Computed values

We ran DFT (r2SCAN) on Ru (space group P6_3/mmc, no. 194) (in tension along [2-1-13], other stresses relaxed) (remark: past the first instability in r2SCAN) and found that its strain energy at 7.5% tensile strain is 99.8 meV atom⁻¹, its strain energy at 8.8% tensile strain is 129.8 meV atom⁻¹, its strain energy at 10% tensile strain is 161.1 meV atom⁻¹, its strain energy at 11.1% tensile strain is 188.7 meV atom⁻¹, its strain energy at 12.5% tensile strain is 224.6 meV atom⁻¹ and its strain energy at 15% tensile strain is 281.4 meV atom⁻¹.

We ran PBEsol on HSE06 geometries on an O vacancy (charge +1; spin moment 1 μB; 5.9 Å into the monoclinic HfO2 from the interface; nearest its centre are Hf at 2.1 Å, Hf at 2.2 Å and Hf at 2.2 Å) in a stack of monoclinic HfO2(001) slab supported on non-crystalline SiO2 (remark: atoms' shifts narrowly missed their lab check; one small model of the interface) and found that its O 1s ΔBE due to the defect (initial state, single atom, r = 3.6 Å from the defect centre) is 0.21 eV, its Hf 4f ΔBE due to the defect (initial state, single atom, r = 3.7 Å from the defect centre) is 0.22 eV and its O 1s ΔBE due to the defect (initial state, single atom, r = 3.7 Å from the defect centre) is 0.12 eV.

We ran transition-state theory with Eckart tunneling on ωB97M-V//ωB97X-D3(BJ) on the gas-phase ligand-exchange reaction Ta(CH3)3Cl2 + SiH3N(CH3)2 → Ta(N(CH3)2)(CH3)3Cl + SiH3Cl (remark: not checked against measurements) and found that its log10 of the high-pressure-limit rate constant (cm³ molecule⁻¹ s⁻¹) at 100 °C is -27.0, its log10 of the high-pressure-limit rate constant (cm³ molecule⁻¹ s⁻¹) at 200 °C is -24.7, its log10 of the high-pressure-limit rate constant (cm³ molecule⁻¹ s⁻¹) at 300 °C is -23.2 and its log10 of the high-pressure-limit rate constant (cm³ molecule⁻¹ s⁻¹) at 400 °C is -22.1.

We ran r2SCAN + Landauer transport on Si at the Σ3 (111)[1-10] symmetric tilt grain boundary (coherent twin) in fcc Al (substituting for Al, 7.24 solute atoms per nm²) (remark: this method missed its lab check on pure metals' clean boundaries; the solute hardly binds there; the solute's site lies off the boundary plane; may not be converged) and found that its increase in resistance-area product over the clean boundary is 0.112 fΩ m², its resistance-area product is 0.248 fΩ m², its mean electron reflection probability is 25.7 % and its area-normalized Landauer conductance is 1.038 ×10¹⁵ S/m².

When a short-circuited NiAl/PbZr0.5Ti0.5O3/NiAl (001) heterostructure with Ni-terminated NiAl and with PbZr0.5Ti0.5O3 in the tetragonal P4mm phase (16 cation planes thick, ending in (Zr,Ti)O2 below and PbO above, ordered alloy, CsCl-type NiAl strained to fit the film, abrupt single-domain model) is calculated with PBEsol with a finer k-mesh on r2SCAN+rVV10 geometries (remark: not checked against measurements), the Eup − E_down per unit area is -0.57 J/m^2.

When vacancy-assisted manganese migration in OsAl (space group Pm-3m, no. 221) (on Os's site, paired with a vacancy of Os) is calculated with optB86b-vdW on r2SCAN geometries (remark: not checked against measurements), the solute–vacancy binding energy (positive = attractive) is 0.07 eV.

We ran r2SCAN on r2SCAN+rVV10 geometries on a surface Si atom (bonded to 3 Ge, and to F of the adsorbate; 0.4 Å below the adsorbate-free surface's top heavy atom) beside reacted F2 (split into 2 × F (on Si)) on (100)-oriented Si0.5Ge0.5 with a bare surface (tilted dimers, p(2×2) superstructure) (coverage 0.82 per nm²) (remark: one random arrangement of the alloy; other products may be lower) and found that its initial-state Bader charge of Si (no core hole) is 1.06 e and its Bader charge of Si with the core hole (hole charge included) is 0.44 e.

We ran PBEsol on HSE06 geometries on a hafnium-on-yttrium substitution complexed with an aluminum-on-yttrium substitution in C-type Y2O3 (charge 0, spin 1/2, on the Y site with 6 O at a mean 2.28 Å and the Y site with 6 O at a mean 2.28 Å, about C1 symmetry, nucleus: Y with 6 O at 2.24 to 2.38 Å, 3.79 Å from the atom with the most spin) and found that its Voronoi spin population of the atom is 0.102 electrons.

When the reaction Ga(OH)2* + F* + H2O(g) → Ga(OH)3* + HF(g) at a top Ga atom (originally bonded to 5 F) on fivefold-coordinated site on GaF3(01-12) (2.01 nm² cell) is calculated with ωB97M-V//r2SCAN+rVV10 (remark: not checked against measurements), the ΔE of ligand uptake is 0.05 eV.

We ran HISS on interstitial oxygen complexed with a carbon self-interstitial in 4H-SiC (net spin 1 μB at charge -1 and 0 μB at charge -2) (remark: such values missed their lab check) and found that its emission FWHM at 0 K for hole capture in charge state -2 is 0.38 eV.

We ran hybrid DFT (HSE06) on an O atom (bonded to 2 Si at 1.60 to 1.63 Å with an angle of 133°; 3.3 Å from the defect's centre; 1.3 Å into the amorphous SiO2 from the interface) at a Ge dangling bond (backed by three Si) (charge 0; spin moment 1 μB; 0.6 Å into the Si0.75Ge0.25 from the interface) in a stack of SiO2/Si0.75Ge0.25(001) with the substrate at its relaxed lattice constant (remark: one small model of the interface; the alloy is an ordered stand-in) and found that its ground-state IAO charge of O is -0.91 e.

When the dissociation step *CHCHCCO → *CHCHC + *CO on the (100) facet of Ir is calculated with harmonic transition-state theory on rev-vdW-DF2 (remark: this method missed its lab check on barriers), the log10 kf(200 °C) in s⁻¹ is 8.8, the log10 kf(300 °C) in s⁻¹ is 9.7, the log10 kf(400 °C) in s⁻¹ is 10.2 and the log10(k_rev/s⁻¹) at 300 °C, per site at unit coverages is 3.3.

We ran r2SCAN+rVV10 on an unsupported 6-cation-layer (001) slab cleaved from ferroelectric o-HfO2 (Pca21) (polar axis c, 1×2 cell, with 2 × (OH⁻ added on the positive face and H⁺ added on the negative face), doped with 1 Ca for Hf and 1 O vacancy per 52 Å² cell, dopants in the middle layers) (remark: not checked against measurements; includes a lasting rearrangement of the host) and found that its dopant-induced mean bond-vector change of cation layer 1 (layers counted from the polarization's positive face) is 0.03 Å, its dopant-induced mean bond-vector change of cation layer 2 (layers counted from the polarization's positive face) is 0.04 Å, its dopant-induced mean bond-vector change of cation layer 3 (layers counted from the polarization's positive face) is 0.17 Å, its dopant-induced mean bond-vector change of cation layer 4 (layers counted from the polarization's positive face) is 0.31 Å, its dopant-induced mean bond-vector change of cation layer 5 (layers counted from the polarization's positive face) is 0.43 Å and its dopant-induced mean bond-vector change of cation layer 6 (layers counted from the polarization's positive face) is 0.42 Å.

When a niobium-on-zirconium substitution complexed with a nitrogen-on-oxygen substitution in monoclinic ZrO2 (space group P2_1/c, no. 14) (in its lowest form at each charge) is calculated with DFT (r2SCAN) (remark: the supercell may bias an open shell's anisotropy; not checked against measurements), the minimum principal component of the elastic dipole tensor, charge state -1, Fermi level at the valence band maximum (positive for expansion) is -2.4 eV, the middle of the three eigenvalues of the elastic dipole P, charge state q = -1, Fermi level pinned at the VBM, P > 0 for expansion is 0.0 eV and the largest elastic dipole eigenvalue at charge -1, Fermi energy at the valence-band maximum (positive if the lattice expands) is 3.5 eV.

We ran r2SCAN+rVV10 on polar orthorhombic HfO2 (space group 29) with cation-site Gd at 6.25% and compensating O vacancies on 1.56% of the O sublattice ((001) film at +2% biaxial strain, one quasi-random Hf30Gd2O63 cell, lowest unconstrained path found for polarization reversal in 32 formula units) (remark: 4f levels left out) and found that its transition-state cell volume normalised by the number of cation sites is 34.61 Å^3 and its computed bandgap (at the transition state) is 3.96 eV.

We ran rev-vdW-DF2 on the CH3 adsorbate on the NiAl(110) slab with mixed Al–Ni termination and a pre-existing adlayer of 5.3 Al(CH3) units per nm² (0.94 nm² cell) and found that its shortest interfacial C–Al bond, adsorbate C to surface Al is 2.03 Å and its internal C-H bond length of the adsorbate is 1.10 Å.

We ran DFT (r2SCAN) on an iron-on-gallium substitution complexed with a boron-on-gallium substitution in wurtzite GaN (space group P6_3mc, no. 186) (in its lowest form at each charge) (remark: not checked against measurements) and found that its (+/0) level relative to the valence band maximum is 0.08 eV, its pressure coefficient of the (+1/0) charge transition level with respect to the valence band edge is -28 meV/GPa and its pressure derivative of the (+1/0) level depth below the conduction-band minimum is 64 meV/GPa.

We ran DFT (r2SCAN) on N bound to the C vacancy in W2C (space group P-31m, no. 162) (the lowest of the inequivalent C sites, N next to 6 W, including the vacancy's formation, N taken from NH3 with release of H2, removed C referred to the pure element) (remark: not checked against measurements) and found that its dissolution energy neglecting zero-point vibrations is 0.90 eV and its ZPE-corrected solution energy is 0.48 eV.

When a Zn atom (bonded to 5 O; 3.93 Å from the defect) at an O vacancy (charge 0; the missing O was bonded to 1 Ga and 2 Zn; nearest metals Ga at 1.5 Å, Zn at 1.5 Å, Zn at 1.9 Å, Ga at 3.0 Å and Zn at 3.3 Å) in amorphous Ga-Zn oxide (Ga:Zn = 1:2) is calculated with DFT (r2SCAN) (remark: not checked against measurements; a learned potential made the glass; with the core hole its sign may differ), the Zn 1s BE shift (initial state only) vs. mean Zn BE of the defect-free film is -0.02 eV and the change in the atom's initial-state Zn 1s binding energy on introducing the defect is -0.07 eV.

When an O atom (bonded to 1 In and 3 Zn at 1.91 to 2.32 Å) in amorphous In-Ga-Zn-O (In:Ga:Zn = 2:1:2) (defect-free, quenched sample 7) is calculated with r2SCAN with semicore states (remark: such values missed their lab check; a learned potential made the glass), the ¹⁷O quadrupole coupling constant (C_Q) is 1.01 MHz.

We ran optB88-vdW//rev-vdW-DF2 on the transfer of one fluorine atom from RhF3* to the surface, leaving RhF2*, on Cl-modified RhAl(110) (Al/Rh-terminated, 3.0 preadsorbed Cl/nm²) (1.01 nm² cell) (remark: this method puts whole depositions too far uphill) and found that its reaction energy with each species adsorbed separately is -0.28 eV.

When a C atom (in C3H9Si; bonded to 3 H and Si; one of 3 alike) of the adsorbed product of the step SiMe3(NMe2) → SiMe3* + NMe2* on uncovered (111) face of gold (coverage 0.86 per nm²) is calculated with RPBE ΔSCF on r2SCAN+rVV10 geometries (remark: not checked against measurements; the real surface's full reconstruction is left out; the product may have lower forms), the core-level C 1s binding-energy shift (relative to C bonded to 3 H and Si in gaseous SiMe3(NMe2), after adding the adsorbate-free surface's work function) is -1.05 eV.

We ran rev-vdW-DF2 on the WCl5 adsorption complex on clean Ta(110) (coverage 0.81 per nm², intact) (remark: at best metastable, as a reacted form is lower in r2SCAN+rVV10) and found that its closest bonding distance of adsorbate W to surface Ta is 2.64 Å.

When Cd_B at the B core of the 90° Shockley partial dislocation in BAs (space group F-43m, no. 216) (Burgers vector 1/6⟨112⟩, line along ⟨110⟩, glide plane (111), core structure: glide set, with the double-period reconstruction, one defect per 13.5 Å of line) is calculated with HSE06 on r2SCAN geometries (remark: not checked against measurements), the equilibrium charge state q at the dislocation core for EF = E_VBM + Eg/2 is 0.00 e, the thermodynamically stable defect charge state in bulk, midgap Fermi level is -1 e, the ε(+1/0) − E_VBM,bulk at the core is 0.51 eV and the Fermi level above the bulk VBM at which the defect in the bulk changes between charge states 0 and -1 is 0.25 eV.

When a bilayer of H-MoSTe (S-Mo-Te from the bottom) on H-MoSTe (Te-Mo-S from the bottom) in AbA BaB stacking (sites lettered from the bottom, anions in capitals) is calculated with r2SCAN+rVV10 (remark: not checked against measurements), the valence band maximum at the Γ point with respect to the top-surface vacuum level is -3.897 eV, the contribution of layer 1 from the bottom to the valence band maximum is 50 %, the contribution of layer 2 from the bottom to the valence band maximum is 50 %, the EC(K) − E_vac,top is -3.437 eV, the layer 1 character of the conduction-band minimum (bottom layer = 1) is 50 % and the layer 2 character of the conduction-band minimum (bottom layer = 1) is 50 %.

We ran DFT (PBEsol) on the band of the antisymmetric Si-O stretch of O bonded to two Si (one mode per cell) at the reacting site before the step O-SiMe3* + SiH2Cl2 → O-SiH2Cl* + SiMe3Cl (earlier: SiMe3(NMe2) binds at O-H and loses NMe2 as HNMe2) on α-cristobalite SiO2(101) with 4.9 single silanols per nm² (1.6 nm² cell) (remark: not checked against measurements) and found that its infrared band strength per cell for out-of-plane polarisation is 300 km/mol.

When the homogeneous gas-phase protolytic reaction between SiH2I2 and CH3CH2OH producing SiHI2OCH2CH3 and H2 is calculated with transition-state theory with Eckart tunneling on ωB97M-V//ωB97X-D3(BJ) (remark: this method missed its lab check on rates), the log₁₀ reaction probability per collision (100 °C, high-pressure limit) is -20.4, the log₁₀ reaction probability per collision (200 °C, high-pressure limit) is -17.5, the log₁₀ reaction probability per collision (300 °C, high-pressure limit) is -15.5 and the log₁₀ reaction probability per collision (400 °C, high-pressure limit) is -14.0.

When interstitial hydrogen complexed with an yttrium-on-zirconium substitution in zircon (ZrSiO4) (charge -1, spin 1/2, about C1 symmetry, nucleus: O with 1 Si at 1.61 Å and 2 Zr at 2.18 to 2.20 Å, 2.2 Å from the atom with the most spin) is calculated with DD-PBE0 on HSE06 geometries (remark: this charge is never the stable one), the isotropic part of the ¹⁷O hyperfine tensor is 5.70 MHz, the anisotropic ¹⁷O hyperfine coupling constant b (A∥ = a + 2b) is -2.25 MHz and the Voronoi spin population of the atom is 0.047 electrons.

When an unsupported 6-cation-layer (111) slab cleaved from ferroelectric o-ZrO2 (Pca21) (polar axis c, with 1 × (OH⁻ added on the positive face and H⁺ added on the negative face), doped with 1 Ti for Zr per 46 Å² cell, dopants in the outermost cation layer at the polarization's negative face) is calculated with r2SCAN+rVV10 (remark: not checked against measurements), the avg. effective CN of Ti is 5.1, the mean Ti–ligand bond length is 1.970 Å, the average Bader charge of Ti is 2.31 e and the average bond vector change in regions remote from the dopants is 0.00 Å.

When tetragonal (P42/nmc) ZrO2 with Ga on 12.5% of the cation sites and compensating vacancies on 3.12% of the O sites (clamped to the polar phase's (001) plane at -2% biaxial strain, in its own lowest orientation, one quasi-random Zr28Ga4O62 cell) is calculated with r2SCAN+rVV10 (remark: this method missed its lab check; the tetragonal cell is distorted, and is tetragonal only on average), the total energy referenced to the monoclinic film is -10.7 meV per formula unit.

We ran harmonic transition-state theory on optB88-vdW//rev-vdW-DF2 on the reaction Rh(CH2CHCH2)(CO)2* → Rh(CO)2* + CH2CHCH2* on Si-terminated MnP-type RhSi(011) (axes b < a < c) precovered with 3.8 N(CH3)2 per nm² (1.58 nm² cell) (remark: the same calculation in rev-vdW-DF2 missed its lab check on clean surfaces' barriers; the saddle is mainly another motion than the bond's breaking; may be too fast, as any rise to the separated fragments isn't counted) and found that its log10 kf(200 °C) in s⁻¹ is 8.2, its log10 kf(300 °C) in s⁻¹ is 9.3, its log10 kf(400 °C) in s⁻¹ is 10.0 and its log₁₀ of the reaction probability per gas-surface collision at 300 °C, without blocking by the layer is 0.0.

We ran harmonic transition-state theory on optB88-vdW//rev-vdW-DF2 on SiICH2CHCH2(ads) → SiCH2CHCH2(ads) + I(ads) on CoSi2(110) with mixed Co/Si termination (remark: the same calculation in rev-vdW-DF2 missed its lab check on barriers; the surface itself rearranges) and found that its log10 kf(200 °C) in s⁻¹ is 6.0, its log10 kf(300 °C) in s⁻¹ is 7.1 and its log10 kf(400 °C) in s⁻¹ is 7.9.